DFT results

* InGaSSe (P-6m2), substitutional Ge impurity at the Ga site (GeGa), 1 of 8 replaced: PBE+D3(BJ) (remark: doubtful: the moment doesn't fit the electron count, so bands are partly filled on this k-mesh) net spin moment of the cell 0.556 μB, largest spin moment on one atom 0.068 μB
* rhombohedral MoS2, 2D sheet, 2-layer: HSE06@PBE calculated band gap 1.76 eV
* SnGeO4 (P-421m), (100) surface, 9.2 Å film: CHGNet 0.3.0+D3(BJ) (machine-learned potential) surface energy 1.10 J/m2
* InGaAlP3 (indium gallium aluminum phosphide) (P3m1), (11-20) face, 4.0-Å-thick slab: RPBE+D3 ionization potential 5.67 eV